Simulation summary

With TM, we obtain for Au1 Ba1 Zn2 (R-3m, #166) (in the unit cell of BaPdZn2) a density of states within about 0.2 eV of the Fermi energy of 0.700 states/eV per atom and an average electron speed at the Fermi level of 5.029 10⁵ m/s.

With DFT (PBEsol), we obtain for Al2 Ca1 Mg1 Zn2 (P-3m1, #164) (in the unit cell of BaMgZn2Al2) a density of states within about 0.2 eV of the Fermi energy of 0.420 states/eV per atom, an orientationally averaged unscreened plasma frequency of 5.414 eV, a free-carrier plasma energy in the ab plane of 5.463 eV, a Drude ħω_p (c-axis component) of 5.314 eV, a directionally averaged resistivity–mean free path product of 13.72 10⁻¹⁶ Ω m² and an in-plane ρ_0 × λ (⊥ c) of 13.27 10⁻¹⁶ Ω m².

With SG4, we obtain for Al1 Pt1 Zn2 (Pmmn, #59) a density of states within about 0.2 eV of the Fermi energy of 0.272 states/eV per atom.

Calculations on Bi4 Ge2 Hg1 Zn1 (I-4, #82) with DFT (r2SCAN) yield a density of states within about 0.2 eV of the Fermi energy of 0.109 states/eV per atom.